Simulation summary

formula, symmetry, case, theory, remark, result
gas-phase reaction Nb(NtBu)(OiPr)3 → Nb(NtBu)H(OiPr)2 + Me2CO, -, -, r2SCAN-D4//PBE0-D3(BJ), not checked against measurements; the saddle lies below the separated products, activation enthalpy at 298 K (one step) 185.2 kJ/mol
gas-phase ion-pair formation e⁻ + MoO(OMe) → MoO⁻ + OCH3⁺ (rearranged) + e⁻, -, -, CCSD(T)//ωB97X-D3(BJ), not checked against measurements; some of this molecule's thresholds have a large triples correction; a ground state's spin is unsure, thermochemical threshold energy at 0 K 10.53 eV
SiHCH2CHCH2 adsorbed on the Ni/Si-terminated NiSi(111) surface, -, -, rev-vdW-DF2, the surface itself rearranges, shortest bond from adsorbate C to surface Si 1.92 Å; shortest bond from adsorbate Si to surface Si 2.39 Å; shortest bond from adsorbate Si to surface Ni 2.41 Å; longest C-C bond length within the adsorbate 1.54 Å; C-Si bond length within the adsorbate 1.92 Å; Si-H bond length within the adsorbate 1.51 Å
BN, F-43m, "Si on N's site, charge -1, no free-carrier scattering, 1e20 defects/cm³", HSE06 (partly with r2SCAN force constants) + T-matrix and Boltzmann transport, the same calculation in r2SCAN missed its lab check on dopants that give free carriers; the defect's scattering is probably a little low, lattice thermal conductivity at 200 K 1080 W/(m K); lattice thermal conductivity at 400 K 388 W/(m K); lattice thermal conductivity at 600 K 295 W/(m K)
Pt cluster with 2 atoms on Ru(0001), -, before reaction with the surface, RPBE, the same calculation in r2SCAN+rVV10 missed its lab check, energy of the heaped or upright form less the flat-lying form 2.21 eV
gaseous NbF, -, name: niobium monofluoride, ωB97M-V//ωB97X-D3(BJ), a ground state's spin is unsure, change in the anion's energy on relaxing from the neutral's geometry -0.01 eV
polar orthorhombic HfO2, Pca2_1, "complex of the oxygen vacancy and carbon on the oxygen site (V_O–C_O), charge -1, spin 1/2, on the O site with 3 Hf at a mean 2.10 Å and the O site with 4 Hf at a mean 2.18 Å, about C1 symmetry, nucleus: C with 4 Hf at 2.08 to 2.17 Å, part of the defect, 4.42 Å from the atom with the most spin", r2SCAN on HSE06 geometries, this charge is never the stable one; the electron may be partly the host's own, net spin on the atom (in its Voronoi cell) 0.069 electrons
melt-quenched amorphous InGaZnO4 (quench rate 3 K/ps), -, "O atom (bonded to 1 Ga and 2 Zn; to 1 In, 1 Ga and 2 Zn without the defect; 1.67 Å from the defect) at interstitial H (charge +1; as a hydroxyl; nearest metals Ga at 2.4 Å, In at 2.6 Å, Zn at 2.7 Å, Zn at 2.7 Å and Ga at 2.9 Å)", r2SCAN meta-GGA, such values missed their lab check; a learned potential made the glass, quadrupole coupling C_Q of ¹⁷O 3.76 MHz; field-gradient asymmetry η 0.87